## Mg6In5Sn (Immm)
r2SCAN meta-GGA results
formation energy from the elements: -0.13 eV/atom

## Fe(NH3)2PO4 (Pnma)
r²SCAN+U results
formation energy from the elements: -1.21 eV/atom

## LiTl2GdCl6 (P-1)
r²SCAN+rVV10 results
formation energy from the elements: -2.00 eV/atom

## PtHI (Ama2)
r²SCAN+rVV10 results
formation energy from the elements: -0.08 eV/atom

## Cs2Rb3NaCl6 (C2/m)
r²SCAN+rVV10 results
formation energy from the elements: -2.22 eV/atom

## antifluorite (NH4)2ReBr6
r²SCAN+rVV10 results
formation energy from the elements: -0.57 eV/atom

## Ca8PtN4 (F-43m)
r2SCAN meta-GGA results
formation energy from the elements: -0.84 eV/atom

## Pd12AlSn3 (P4/mmm)
r2SCAN meta-GGA results
formation energy from the elements: -0.52 eV/atom

## CuAu3 (Pm-3m)
r2SCAN meta-GGA results
formation energy from the elements: -0.02 eV/atom
experiment: CuAu3 (phase not stated): formation enthalpy -16.1 kJ/mol, or -0.0417 eV/atom (298 K)

## Ti2O2(PO4) (C2/m)
r²SCAN+U results
formation energy from the elements: -2.85 eV/atom

## Sc2Ru12Si7 (P-6)
r2SCAN meta-GGA results
formation energy from the elements: -0.56 eV/atom

## Ca3BiSb (Pmmn)
r²SCAN+rVV10 results
formation energy from the elements: -1.11 eV/atom